With r2SCAN+rVV10, we obtain for Ni ad-cluster of 3 atoms on Si(111) with full H termination, one H to each top Si atom (best structure found, including reacted configurations) (remark: this method missed its lab check; it reacts with the surface, and a lower structure may well be missing) an excess energy per atom relative to the bulk metal of 0.89 eV and a binding energy per atom relative to free atoms (positive = bound) of 3.96 eV.
Calculations on 5-atom Rh nucleus on a substrate-free MoS2 monolayer with one S vacancy for every 16 top S sites (lowest-lying isomer found, unreacted with the support) with r2SCAN+rVV10 (remark: this method missed its lab check) yield an excess energy per atom relative to the bulk metal of 1.72 eV and a binding energy per atom relative to free atoms (positive = bound) of 4.07 eV.